{"formula": "non-crystalline In-Ga oxide of metal composition In:Ga = 3:1", "case": "O atom (bonded to 3 In and 1 Ga; 3.75 Å from the defect) at interstitial H (charge -1; as H on metal; nearest metals In at 1.8 Å, In at 2.1 Å, In at 3.1 Å, In at 3.5 Å and In at 3.7 Å)", "xc": "r²SCAN", "remark": "not checked against measurements; a learned potential made the glass; usually not the lowest form at this charge; without the cell's charged background, about 0.2 eV higher per unit of positive charge; with the core hole its sign may differ", "initial-state O 1s core-level shift (CLS) from the mean O binding energy in the defect-free film [eV]": 0.62, "initial-state ΔBE(O 1s) vs. the same atom without the defect [eV]": -0.10}
{"formula": "the reaction Co(tmeda)* → Co* + tmeda* on Si-terminated CoSi2(111)", "case": "tmeda: tetramethylethylenediamine", "xc": "harmonic transition-state theory on RPBE//rev-vdW-DF2", "log10 of the forward rate constant in s⁻¹ at 200 °C": 7.7, "log10 of the forward rate constant in s⁻¹ at 300 °C": 8.6, "log10 of the forward rate constant in s⁻¹ at 400 °C": 9.3, "log10(k_rev/s⁻¹) at 300 °C, per site at unit coverages": 11.0}